Simulation summary

SevenNet-l3i5 (machine-learned potential) run on MnCoB2 [I-4m2, no. 119] finished: lowest Γ-point phonon frequency excluding acoustic modes (imaginary reported as negative) = 114.0 cm-1
GGA-PBEsol run on ordered In0.5Al0.5Sb [P3m1, no. 156], uniaxial [11-20] strain of +1% finished: lowest Γ-point phonon frequency excluding acoustic modes (imaginary reported as negative) = 35.13 cm-1
PET-MAD-S 1.6 (machine-learned potential) run on Sn2PtS4Se2, isolated sheet finished: lowest Γ-point phonon frequency excluding acoustic modes (imaginary reported as negative) = 55.30 cm-1
GGA-PBEsol run on cadmium metagermanate (CdGeO3) [R-3c, no. 167], (0001) plane strained biaxially by +1% finished: lowest Γ-point phonon frequency excluding acoustic modes (imaginary reported as negative) = 64.75 cm-1
Stillinger-Weber (force field) run on W2Se3S, sheet, +2% biaxial strain in its plane finished: lowest Γ-point phonon frequency excluding acoustic modes (imaginary reported as negative) = 118.7 cm-1
rigid-ion Morse (force field) run on rutile tin dioxide [P4_2/mnm, no. 136], (001)-plane biaxial strain: +1.6%, cell clamped out of plane finished: lowest Γ-point phonon frequency excluding acoustic modes (imaginary reported as negative) = 167.3 cm-1
DFT-LDA run on NaCl-type silver fluoride, uniaxial [001] strain of -2.4% finished: lowest Γ-point phonon frequency excluding acoustic modes (imaginary reported as negative) = 197.2 cm-1
MACE-MPA-0 (machine-learned potential) run on LaSc2YO6 [R32, no. 155] finished: lowest Γ-point phonon frequency excluding acoustic modes (imaginary reported as negative) = -148.3 cm-1
GFN1-xTB (tight binding) run on NbW2MoS8 [P3m1] finished: lowest Γ-point phonon frequency excluding acoustic modes (imaginary reported as negative) = 10.65 cm-1
MACE-MPA-0 (machine-learned potential) run on La4Y2O9 [R3], +0.5% biaxial strain in the (0001) plane finished: lowest Γ-point phonon frequency excluding acoustic modes (imaginary reported as negative) = 75.91 cm-1
PBEsol+D3(BJ) run on ordered GaTe0.5Se0.5 [R3m, no. 160], at p = 3 GPa finished: lowest Γ-point phonon frequency excluding acoustic modes (imaginary reported as negative) = 48.87 cm-1
PET-OMat-S (machine-learned potential) run on SnSi2Ge3 [P3m1, no. 156] finished: lowest Γ-point phonon frequency excluding acoustic modes (imaginary reported as negative) = 33.20 cm-1